single-electron reduction of neutral [WO₂F(OH)(H₂O)₂] to [WOF(OH)₃]⁻ with dissociation of H₂O (aq) by r2SCAN-D4/SMD//B3LYP-D4 with no outer waters and a literature proton hydration energy (remark: the same calculation in ωB97M-V/SMD missed its lab check; the method's mean absolute error on like measurements is 0.26 V) → standard electrode potential vs SHE -0.90 V
HfN in No. 225, one C atom captured by the Hf monovacancy, C next to 1 N, host N displaced off the lattice sites, including the vacancy's formation, C taken from CH4 with release of H2, removed Hf referred to the pure element by PBEsol on rescaled r2SCAN geometries (remark: not checked against measurements) → solution energy without ZPE correction 6.95 eV, solution energy with zero-point vibrational energy (ZPVE) evaluated at the r2SCAN level 6.45 eV